First-principles data

[harmonic transition-state theory on optB88-vdW//rev-vdW-DF2] elementary step SiFI3* → SiFI2* + I* on the Si-terminated (210) surface of HfSi (cell with b < c < a) (remark: the same calculation in rev-vdW-DF2 missed its lab check on barriers; it probably has a faster way to split; no saddle, as the path falls straight to the products): lg(k_rev/s⁻¹) at 300 °C, site-normalised, unit coverages = 5.1, base-10 logarithm of the reactive sticking coefficient at 300 °C = 0.0
[optB88-vdW//rev-vdW-DF2] reaction Ir(EtCp)(cod)* → Ir(cyclo[CCH2CH2CHCHCH2CH2CH])(EtCp)* + H* on Ir(100), cod: 1,5-cyclooctadiene (remark: the same calculation in rev-vdW-DF2 missed its lab check): forward barrier E_a,fwd, referenced to the adsorbed reactant = 0.69 eV, E_a,app (from the gas-phase reactant) = -1.15 eV
[DFT-PBEsol] α-cristobalite SiO2(101) with 4.9 single silanols per nm², band of the O-H stretch of OH bonded to Zr (the 3rd highest in wavenumber of 3 such; one mode per cell) at the reacting site before the step Zr-O-H* + HfCl4 → Zr-O-HfCl3* + HCl (earlier: ZrCl4 binds at O-H and loses Cl as HCl, then H2O replaces the grafted group's Cl with OH, releasing HCl (three times)), 1.6 nm² cell (remark: not checked against measurements; rough, from few k-points): in-plane infrared intensity I_x + I_y per cell = 55 km/mol
[r2SCAN+rVV10] HfO2(-111) (monoclinic, hydroxylated, 2.3 terminal OH nm⁻² + 2.3 bridging OH nm⁻²), C atom (bonded to H and 2 C) of intact adsorbed 2,2,6,6-tetramethyl-3,5-heptanedione (enol), adsorbate coverage of 0.57 per nm² (remark: at best metastable, as a reacted form is lower): length of the C–H bond = 1.08 angstrom, minimum C–C bond length = 1.37 angstrom, largest bonded C–C distance = 1.42 angstrom, z coordinate relative to the highest non-hydrogen atom of the slab without adsorbate = 2.5 angstrom